Formula	System	Method	Result
pristine (100) facet of MgO	recoil ejection of O from the surface, 13.41 eV recoil of the topmost O atom (5 O-Mg bonds to the surface) at 50° to the outward normal, random open azimuth, 1.41 nm² supercell, 0 K, one trajectory	r2SCAN molecular dynamics	force pulling the O back (at 55.8 fs) 0.77 eV/Å; force pulling the O back (at 67.3 fs) 0.36 eV/Å
bare tetragonal SrTiO3(001), TiO2-ended	recoil ejection of O from the surface, kick along the outward normal to the O atom, which has 2 O-Sr and 2 O-Ti bonds to the surface and is outermost, 1.21 nm² cell at 0 K, one trajectory after a recoil of 10.23 eV	r2SCAN molecular dynamics	force pulling the O back (at 54.08 fs) 0.93 eV/Å; force pulling the O back (at 69.53 fs) 0.42 eV/Å
(110) surface of aluminum, initially bare, with 13.3 oxygen atoms added per square nanometer	recoil ejection of O from the surface, outermost surface O, 2-fold coordinated to Al, one run after a 10.72 eV kick straight out along the normal, lateral cell area 0.90 nm², 0 K	r2SCAN molecular dynamics	force pulling the O back (at 4.86 fs) 5.55 eV/Å; force pulling the O back (at 10.49 fs) 6.58 eV/Å; force pulling the O back (at 16.59 fs) 5.42 eV/Å; force pulling the O back (at 26.66 fs) 1.29 eV/Å; force pulling the O back (at 39.33 fs) 1.00 eV/Å; force pulling the O back (at 54.89 fs) 0.41 eV/Å
fluorinated bixbyite Y₂O₃(111) with 3.1 bridging F per nm²	recoil ejection of O from the surface, PKA: O with 3 O–Y bonds to the surface, depth from topmost atom: 0.55 Å, E_PKA = 10.79 eV, direction: outward normal, cell: 1.94 nm², temperature: 0 K, one trajectory	r2SCAN molecular dynamics	force pulling the O back (at 48.38 fs) 0.69 eV/Å; force pulling the O back (at 59.63 fs) 0.49 eV/Å; force pulling the O back (at 71.72 fs) 0.29 eV/Å